DFT results

Formula	Space group	System	Functional	Remark	CBM effective mass [mₑ]
PN₂Br₅	#1	-	r2SCAN+D3(BJ)	doubtful	1.45
β-Ge₃N₄	-	under biaxial strain of +3% in the (112̄0) plane, other dimensions fixed	r2SCAN	-	0.22
AlInSc₃N₅	#160	external pressure of 2 GPa	PBEsol	-	0.45
YOI	#166	-	r2SCAN+D3(BJ)	-	1.24
PtSnS₄	#156	under biaxial strain of -3% in the (0001) plane, other dimensions fixed	rev-vdW-DF2	-	0.53
HgZnCd₂Te₄	#25	-	r2SCAN	-	0.07
C₅H₄P₂O₃Se₂	#2	-	LDA	doubtful	2.54
Ca₂Sr₂Sb₂S	#139	-	r2SCAN	-	0.28
CdI2-type NiO₂	-	shear strain of +1.12% between the [112̄0] and [11̄00] directions	TM	doubtful	0.85
Sn₂HfZr₂Se₁₀	#156	-	r2SCAN+rVV10	-	0.46
Ta₂O₅	#12	+0.8% [001] uniaxial strain	PBEsol	-	0.72
Ag₆RbCsTe₄	#12	-	HSE06	-	0.75
Ir₂Ca₃O₆	#167	-	r2SCAN	-	1.50
Cu₃BrI₂	#44	-	PBEsol	-	0.14
Si₃CS₈	#5	-	r2SCAN	-	1.02
scheelite-type CaMoO4	I41/a	+4.5% shear strain between [110] and [001]	HSE06	-	2.38